| formula | symmetry | case | theory | result | expt. |
|---|---|---|---|---|---|
| Sn₂O₃ | C2/m, No. 12 | free-standing 2D crystal, 1 ML | HISS | valence band maximum below the vacuum level 6.18 eV | - |
| chalcopyrite CuGaSe₂ | - | - | r²SCAN | lattice parameter along the a axis 5.610 Å; lattice parameter c 11.10 Å | a = 5.59, c = 10.974 Å (chalcopyrite) |
| ZrTaC | - | (110)-oriented film, thickness: approx. 9 Å, indexing: ordered cell, substitution: Ge for outermost C | GGA-PBEsol | workfunction 3.91 eV | - |
| alpha′-Ag3In | Pm-3m | (111) surface, 7.2 Å film | GGA-PBEsol | workfunction 4.55 eV | - |
| HfZrS₄ | - | V_S⁰ defect (next to 1 Hf and 2 Zr) in a sheet, 24-atom simulation cell | r²SCAN | net spin magnetisation per cell 1.988 μB; largest single-site spin moment (m_max) 0.377 μB | - |
| Sc2ZrTaNi8Ga4 | Imm2 | - | r²SCAN | formation energy -0.55 eV/atom | - |
| MgYZn₄ | P6/mmm, No. 191 | Sn_Mg defect, 1/6 substitution | PET-OMat-S (machine-learned potential) | substitution energy 0.12 eV | - |
| InGa₂P₂Sb | Imm2, No. 44 | - | r²SCAN | lattice parameter along the a axis 4.085 Å; unit-cell edge length b 4.123 Å; lattice parameter c 17.59 Å | - |